compound & case & method & remark & result \\
\hline
Cl-covered Pd(111) at a coverage of 3.8 Cl atoms/nm², starting from the clean surface & cell area 0.79 nm² & r²SCAN+rVV10 & its electronic state is in doubt; r2SCAN+rVV10's magnetism here may be an artefact & mean Bader charge before the modification (surface Pd bonded to 1 Cl of the added atoms) -0.04 e; mean Bader charge after the modification (surface Pd bonded to 1 Cl of the added atoms) 0.11 e; mean length of the intact back bonds to Pd before the modification (surface Pd bonded to 1 Cl of the added atoms) 2.754 Å; mean length of the intact back bonds to Pd after the modification (surface Pd bonded to 1 Cl of the added atoms) 2.753 Å \\
O-adsorbed GaAs(110) (θ = 2.2 O/nm², initially adsorbate-free surface) & cell area 1.35 nm² & r²SCAN+rVV10 & a rebuilt layer, which a real surface needn't reach & mean Bader charge before the modification (surface Ga bonded to 2 O of the added atoms) 0.68 e; mean Bader charge after the modification (surface Ga bonded to 2 O of the added atoms) 1.28 e; mean length of the intact back bonds to As before the modification (surface Ga bonded to 2 O of the added atoms) 2.415 Å; mean length of the intact back bonds to As after the modification (surface Ga bonded to 2 O of the added atoms) 2.492 Å \\
initially bare tetragonal SrTiO3(001), TiO2-ended, after replacing 2.5 O per nm² by S & cell area 1.21 nm² & r²SCAN+rVV10 & a rebuilt layer, which a real surface needn't reach & mean Bader charge before the modification (lifted surface Sr bonded to 2 S of the added atoms) 1.62 e; mean Bader charge after the modification (lifted surface Sr bonded to 2 S of the added atoms) 1.61 e \\
Cl-adsorbed In$_{0.5}$Ga$_{0.5}$As(110) (θ = 1.4 Cl/nm², initially adsorbate-free surface) & cell area 1.46 nm² & r²SCAN+rVV10 & a rebuilt layer, which a real surface needn't reach; the alloy is an ordered stand-in & mean Bader charge before the modification (surface Ga bonded to 1 Cl of the added atoms) 0.70 e; mean Bader charge after the modification (surface Ga bonded to 1 Cl of the added atoms) 0.93 e; mean length of the intact back bonds to As before the modification (surface Ga bonded to 1 Cl of the added atoms) 2.453 Å; mean length of the intact back bonds to As after the modification (surface Ga bonded to 1 Cl of the added atoms) 2.497 Å \\
a rearranged form of bare β-Si3N4(0001), after adsorbing 4.0 H per nm² & 1.50 nm² cell & r²SCAN+rVV10 & - & mean Bader charge before the modification (surface N bonded to 1 H of the added atoms) -2.25 e; mean Bader charge after the modification (surface N bonded to 1 H of the added atoms) -1.97 e; mean length of the intact back bonds to Si before the modification (surface N bonded to 1 H of the added atoms) 1.652 Å; mean length of the intact back bonds to Si after the modification (surface N bonded to 1 H of the added atoms) 1.755 Å \\
GaN (10$\bar{1}$0) slab with every top Ga bonded to one OH and every top N to one H, plus 8.1 adsorbed HCl per nm² & cell area 0.99 nm² & r²SCAN+rVV10 & a rebuilt layer, which a real surface needn't reach & mean Bader charge before the modification (surface N bonded to 1 H of the added atoms) -1.62 e; mean Bader charge after the modification (surface N bonded to 1 H of the added atoms) -1.47 e; mean length of the intact back bonds to Ga before the modification (surface N bonded to 1 H of the added atoms) 1.938 Å; mean length of the intact back bonds to Ga after the modification (surface N bonded to 1 H of the added atoms) 1.947 Å \\
originally adsorbate-free Ge(100) with buckled dimer rows in p(2×2) order, with 7.8 I nm⁻² added by adsorption & cell area 1.28 nm² & r²SCAN+rVV10 & a rebuilt layer, which a real surface needn't reach & mean Bader charge before the modification (lifted surface Ge bonded to 2 I of the added atoms) 0.03 e; mean Bader charge after the modification (lifted surface Ge bonded to 2 I of the added atoms) 0.47 e \\
a rearranged form of bare C54-TiSi2(001), after adsorbing 5.1 S per nm² & 1.57 nm² cell & r²SCAN+rVV10 & a rebuilt layer, which a real surface needn't reach & mean Bader charge before the modification (surface Si bonded to 1 S of the added atoms) -0.61 e; mean Bader charge after the modification (surface Si bonded to 1 S of the added atoms) 0.00 e; mean length of the intact back bonds to Si, Ti before the modification (surface Si bonded to 1 S of the added atoms) 2.588 Å; mean length of the intact back bonds to Si, Ti after the modification (surface Si bonded to 1 S of the added atoms) 2.599 Å \\